Simulation summary

AlSb, substitutional N impurity at the Sb site, neutral charge state, defect density 1×10²⁰ cm⁻³; PBEsol (partly with r²SCAN force constants) + T-matrix and Boltzmann transport (remark: the same calculation in r2SCAN missed its lab check); mode-averaged phonon-defect scattering rate at ν = 0.5 THz: 0.076 ns⁻¹; mode-averaged phonon-defect scattering rate at ν = 1 THz: 1.8 ns⁻¹; mode-averaged phonon-defect scattering rate at ν = 1.5 THz: 22 ns⁻¹; mode-averaged phonon-defect scattering rate at ν = 2 THz: 100 ns⁻¹; mode-averaged phonon-defect scattering rate at ν = 3 THz: 210 ns⁻¹
zinc blende BP (space group F-43m), substitutional O impurity at the P site, neutral charge state, 1 unpaired electron, defect concentration 1 × 10²⁰ cm⁻³; r²SCAN + T-matrix and Boltzmann transport (remark: this method missed its lab check; leaves out scattering by the defect's spin or reorientation); mode-averaged phonon-defect scattering rate at ν = 1.5 THz: 0.073 ns⁻¹; mode-averaged phonon-defect scattering rate at ν = 2 THz: 0.23 ns⁻¹; mode-averaged phonon-defect scattering rate at ν = 3 THz: 1.2 ns⁻¹; mode-averaged phonon-defect scattering rate at ν = 4 THz: 4.4 ns⁻¹; mode-averaged phonon-defect scattering rate at ν = 6 THz: 34 ns⁻¹; mode-averaged phonon-defect scattering rate at ν = 8 THz: 57 ns⁻¹
InP, substitutional Mn impurity at the In site, 1 × 10^20 defects per cm^3, each with charge -1 and 5 unpaired electrons, no phonon scattering by free carriers; HSE06 (partly with r²SCAN force constants) + T-matrix and Boltzmann transport (remark: the same calculation in r2SCAN missed its lab check on dopants that give free carriers; the defect's scattering is probably a little low; leaves out scattering by the defect's spin or reorientation; the change in the bonds probably reaches beyond the atoms calculated); mode-averaged phonon-defect scattering rate at ν = 0.5 THz: 0.026 ns⁻¹; mode-averaged phonon-defect scattering rate at ν = 1 THz: 0.50 ns⁻¹; mode-averaged phonon-defect scattering rate at ν = 1.5 THz: 3.8 ns⁻¹; mode-averaged phonon-defect scattering rate at ν = 2 THz: 18 ns⁻¹; mode-averaged phonon-defect scattering rate at ν = 3 THz: 38 ns⁻¹
3C-CSi, substitutional Sb impurity at the Si site, N_defect = 1e20 cm^-3, charge state +1, free-carrier scattering omitted; HSE06 (partly with r²SCAN force constants) + T-matrix and Boltzmann transport (remark: the same calculation in r2SCAN missed its lab check on dopants that give free carriers; the defect's scattering is probably a little low; from a small supercell, whose images affect the defect strongly); mode-averaged phonon-defect scattering rate at ν = 2 THz: 1.0 ns⁻¹; mode-averaged phonon-defect scattering rate at ν = 3 THz: 9.4 ns⁻¹; mode-averaged phonon-defect scattering rate at ν = 4 THz: 92 ns⁻¹; mode-averaged phonon-defect scattering rate at ν = 6 THz: 230 ns⁻¹; mode-averaged phonon-defect scattering rate at ν = 8 THz: 78 ns⁻¹; mode-averaged phonon-defect scattering rate at ν = 12 THz: 60 ns⁻¹
monoclinic Ga2O3, substitutional F impurity at the O site, O position with three nearest neighbors, two of them octahedral Ga, defect charge +1, 1E20 defects/cc, scattering by mobile carriers not included; r²SCAN + T-matrix and Boltzmann transport (remark: this method missed its lab check on dopants that give free carriers; the defect's scattering is probably a little low); mode-averaged phonon-defect scattering rate at ν = 1.5 THz: 0.47 ns⁻¹; mode-averaged phonon-defect scattering rate at ν = 2 THz: 2.0 ns⁻¹; mode-averaged phonon-defect scattering rate at ν = 3 THz: 14 ns⁻¹; mode-averaged phonon-defect scattering rate at ν = 4 THz: 30 ns⁻¹; mode-averaged phonon-defect scattering rate at ν = 6 THz: 45 ns⁻¹
cubic diamond (C), Ir substitutional, N_defect = 1e20 cm^-3, charge state +1, free-carrier scattering omitted; PBEsol (partly with r²SCAN force constants) + T-matrix and Boltzmann transport (remark: the same calculation in r2SCAN missed its lab check on dopants that give free carriers; from a small supercell, whose images affect the defect strongly); mode-averaged phonon-defect scattering rate at ν = 4 THz: 130 ns⁻¹; mode-averaged phonon-defect scattering rate at ν = 6 THz: 170 ns⁻¹; mode-averaged phonon-defect scattering rate at ν = 8 THz: 52 ns⁻¹; mode-averaged phonon-defect scattering rate at ν = 12 THz: 45 ns⁻¹; mode-averaged phonon-defect scattering rate at ν = 16 THz: 100 ns⁻¹; mode-averaged phonon-defect scattering rate at ν = 24 THz: 110 ns⁻¹
AlN, substitutional Ti impurity at the Al site, neutral charge state, 1 unpaired electron, defect concentration 1 × 10²⁰ cm⁻³; HSE06 (partly with r²SCAN force constants) + T-matrix and Boltzmann transport (remark: the same calculation in r2SCAN missed its lab check; leaves out scattering by the defect's spin or reorientation); mode-averaged phonon-defect scattering rate at ν = 2 THz: 0.56 ns⁻¹; mode-averaged phonon-defect scattering rate at ν = 3 THz: 4.2 ns⁻¹; mode-averaged phonon-defect scattering rate at ν = 4 THz: 38 ns⁻¹; mode-averaged phonon-defect scattering rate at ν = 6 THz: 160 ns⁻¹; mode-averaged phonon-defect scattering rate at ν = 8 THz: 79 ns⁻¹; mode-averaged phonon-defect scattering rate at ν = 12 THz: 50 ns⁻¹
bixbyite In2O3 (space group Ia-3), Fe on In's site, S6-symmetric In site, neutral, 5 unpaired electrons, 1e20 defects/cm³; PBEsol (partly with r²SCAN force constants) + T-matrix and Boltzmann transport (remark: the same calculation in r2SCAN missed its lab check; leaves out scattering by the defect's spin or reorientation); mode-averaged phonon-defect scattering rate at ν = 0.5 THz: 0.0075 ns⁻¹; mode-averaged phonon-defect scattering rate at ν = 1 THz: 0.12 ns⁻¹; mode-averaged phonon-defect scattering rate at ν = 1.5 THz: 0.60 ns⁻¹; mode-averaged phonon-defect scattering rate at ν = 2 THz: 1.9 ns⁻¹; mode-averaged phonon-defect scattering rate at ν = 3 THz: 15 ns⁻¹; mode-averaged phonon-defect scattering rate at ν = 4 THz: 12 ns⁻¹
zinc blende GeSi, substitutional Ru impurity at the Si site, ordered host, 1×10²⁰ defects per cm³ in charge state 0; PBEsol (partly with r²SCAN force constants) + T-matrix and Boltzmann transport (remark: the same calculation in r2SCAN missed its lab check; from a small supercell, whose images affect the defect strongly; the real, disordered material conducts heat much less well); mode-averaged phonon-defect scattering rate at ν = 0.5 THz: 0.020 ns⁻¹; mode-averaged phonon-defect scattering rate at ν = 1 THz: 0.44 ns⁻¹; mode-averaged phonon-defect scattering rate at ν = 1.5 THz: 5.1 ns⁻¹; mode-averaged phonon-defect scattering rate at ν = 2 THz: 140 ns⁻¹; mode-averaged phonon-defect scattering rate at ν = 3 THz: 62 ns⁻¹; mode-averaged phonon-defect scattering rate at ν = 4 THz: 61 ns⁻¹
InN, substitutional H impurity at the N site, N_defect = 1e20 cm^-3, charge state +2, free-carrier scattering omitted; HSE06 (partly with r²SCAN force constants) + T-matrix and Boltzmann transport (remark: the same calculation in r2SCAN missed its lab check on dopants that give free carriers; the defect's scattering is probably a little low; rough, as an atom is too loosely held to be harmonic); mode-averaged phonon-defect scattering rate at ν = 0.5 THz: 0.054 ns⁻¹; mode-averaged phonon-defect scattering rate at ν = 1 THz: 2.5 ns⁻¹; mode-averaged phonon-defect scattering rate at ν = 1.5 THz: 270 ns⁻¹; mode-averaged phonon-defect scattering rate at ν = 2 THz: 49 ns⁻¹; mode-averaged phonon-defect scattering rate at ν = 3 THz: 61 ns⁻¹; mode-averaged phonon-defect scattering rate at ν = 4 THz: 61 ns⁻¹
diamond cubic Si (space group Fd-3m), interstitial Al, charge +1, no free-carrier scattering, 1e20 defects/cm³; HSE06 (partly with r²SCAN force constants) + T-matrix and Boltzmann transport (remark: the same calculation in r2SCAN missed its lab check on dopants that give free carriers; from a small supercell, whose images affect the defect strongly); mode-averaged phonon-defect scattering rate at ν = 1 THz: 0.044 ns⁻¹; mode-averaged phonon-defect scattering rate at ν = 1.5 THz: 0.27 ns⁻¹; mode-averaged phonon-defect scattering rate at ν = 2 THz: 1.2 ns⁻¹; mode-averaged phonon-defect scattering rate at ν = 3 THz: 25 ns⁻¹; mode-averaged phonon-defect scattering rate at ν = 4 THz: 77 ns⁻¹; mode-averaged phonon-defect scattering rate at ν = 6 THz: 58 ns⁻¹
β-N4Si3, substitutional Sn impurity at the Si site, neutral charge state, defect density 1×10²⁰ cm⁻³; PBEsol (partly with r²SCAN force constants) + T-matrix and Boltzmann transport (remark: the same calculation in r2SCAN missed its lab check; this method makes the pure crystal's conductivity far too high); mode-averaged phonon-defect scattering rate at ν = 2 THz: 4.9 ns⁻¹; mode-averaged phonon-defect scattering rate at ν = 3 THz: 100 ns⁻¹; mode-averaged phonon-defect scattering rate at ν = 4 THz: 430 ns⁻¹; mode-averaged phonon-defect scattering rate at ν = 6 THz: 130 ns⁻¹; mode-averaged phonon-defect scattering rate at ν = 8 THz: 140 ns⁻¹; mode-averaged phonon-defect scattering rate at ν = 12 THz: 110 ns⁻¹
zinc blende AsB, substitutional Mo impurity at the B site, N_defect = 1e20 cm^-3, charge state -1, free-carrier scattering omitted; HSE06 (partly with r²SCAN force constants) + T-matrix and Boltzmann transport (remark: the same calculation in r2SCAN missed its lab check on dopants that give free carriers; from a small supercell, whose images affect the defect strongly); mode-averaged phonon-defect scattering rate at ν = 1.5 THz: 0.84 ns⁻¹; mode-averaged phonon-defect scattering rate at ν = 2 THz: 3.9 ns⁻¹; mode-averaged phonon-defect scattering rate at ν = 3 THz: 250 ns⁻¹; mode-averaged phonon-defect scattering rate at ν = 4 THz: 96 ns⁻¹; mode-averaged phonon-defect scattering rate at ν = 6 THz: 86 ns⁻¹; mode-averaged phonon-defect scattering rate at ν = 8 THz: 43 ns⁻¹
zinc blende BN, substitutional As impurity at the N site, neutral charge state, defect density 1×10²⁰ cm⁻³; PBEsol (partly with r²SCAN force constants) + T-matrix and Boltzmann transport (remark: the same calculation in r2SCAN missed its lab check); mode-averaged phonon-defect scattering rate at ν = 3 THz: 0.73 ns⁻¹; mode-averaged phonon-defect scattering rate at ν = 4 THz: 2.9 ns⁻¹; mode-averaged phonon-defect scattering rate at ν = 6 THz: 37 ns⁻¹; mode-averaged phonon-defect scattering rate at ν = 8 THz: 470 ns⁻¹; mode-averaged phonon-defect scattering rate at ν = 12 THz: 99 ns⁻¹; mode-averaged phonon-defect scattering rate at ν = 16 THz: 110 ns⁻¹
GaP, substitutional N impurity at the P site, neutral charge state, defect density 1×10²⁰ cm⁻³; PBEsol (partly with r²SCAN force constants) + T-matrix and Boltzmann transport (remark: the same calculation in r2SCAN missed its lab check); mode-averaged phonon-defect scattering rate at ν = 0.5 THz: 0.0021 ns⁻¹; mode-averaged phonon-defect scattering rate at ν = 1 THz: 0.046 ns⁻¹; mode-averaged phonon-defect scattering rate at ν = 1.5 THz: 0.41 ns⁻¹; mode-averaged phonon-defect scattering rate at ν = 2 THz: 2.7 ns⁻¹; mode-averaged phonon-defect scattering rate at ν = 3 THz: 49 ns⁻¹
AlAs, substitutional Si impurity at the As site, N_defect = 1e20 cm^-3, charge state -1, free-carrier scattering omitted; r²SCAN + T-matrix and Boltzmann transport (remark: this method missed its lab check on dopants that give free carriers; the defect's scattering is probably a little low); mode-averaged phonon-defect scattering rate at ν = 0.5 THz: 0.0073 ns⁻¹; mode-averaged phonon-defect scattering rate at ν = 1 THz: 0.12 ns⁻¹; mode-averaged phonon-defect scattering rate at ν = 1.5 THz: 0.63 ns⁻¹; mode-averaged phonon-defect scattering rate at ν = 2 THz: 2.1 ns⁻¹; mode-averaged phonon-defect scattering rate at ν = 3 THz: 15 ns⁻¹; mode-averaged phonon-defect scattering rate at ν = 4 THz: 28 ns⁻¹